Calculated properties

| Crystal | Space group | System | Functional | Remark | Result | experiment |
|---|---|---|---|---|---|---|
| GeGaSbSe | P3m1 | - | EV93 | - | calculated lowest direct band-gap energy E_dir 0.604 eV | - |
| bismuth telluride iodide | C2/m | - | RS-DDH | - | calculated E_gap 1.52 eV | BiTeI (P3m1): optical gap 0.46 eV (E parallel to c, possibly direct transition) |
| AlCdAgSe₃ | Cm | - | DFT-PBEsol | doubtful: the gap is so narrow that the bands may be inverted | effective mass of electrons 0.07 mₑ | - |
| ZnPd2Si2 | C2/m | - | DFT-HSE06 | - | mean atomic volume 16.0 Å^3/atom | - |
| Ag₃Cu₃Pt₂La₄ | Fmm2 | - | HISS | doubtful: it relaxed to a cell whose proportions differ from the given one's by over 8% | calculated E_gap 0.00 eV | - |
| AlIn₃As₄ | R3m | - | DFT-r2SCAN | - | a-axis lattice constant 4.241 Å; c lattice constant 41.62 Å; ρ_calc 5.156 g/cm3; mean NN distance 2.568 Å | - |
| TaCaP₂ | R-3m | - | PET-OMAD-S (machine-learned potential) | - | arithmetic mean of the Voigt and Reuss shear moduli 63.12 GPa; E_Hill 156.9 GPa; elastic stiffness constant C11 183.3 GPa; elastic stiffness constant C12 45.37 GPa; elastic stiffness constant C13 73.94 GPa; elastic stiffness constant C33 163.2 GPa | - |
| MgCaS₂ | R-3m | - | DFT-HSE06 | - | calculated E_gap 3.82 eV | - |
| GeSi₅C₅Sn | P3m1 | pressurized to 5 GPa | rMS-RPBEl | - | mean atomic volume 12.4 Å^3/atom | - |
| VZrHf₂N₄ | P-6m2 | - | DFT-PBEsol | - | elastic stiffness constant C33 543.2 GPa; elastic stiffness constant C44 102.3 GPa; Poisson's ratio (Voigt–Reuss–Hill average) 0.285; longitudinal wave speed c_L in a polycrystal 6.588 km s⁻¹; transverse wave speed c_T in a polycrystalline solid 3.614 km s⁻¹; Θ_D (elastic) 543.0 K | - |
| B1 lead(II) selenide | - | (110) biaxial strain, ε = -2.4% | HSE12 | - | calculated lowest direct band-gap energy E_dir 0.749 eV; strain-induced change in total energy 11.75 meV/atom; mean biaxial stress (tension positive) -3.431 GPa | unstrained PbSe (rocksalt, Fm-3m): smallest direct gap 0.29 eV (300 K, direct) |
| PbCuSr | I4₁md | lattice fixed to that of SrCuGe | DFT-r2SCAN | - | lowest zone-center optical phonon frequency (negative if imaginary) 53.54 cm-1 | - |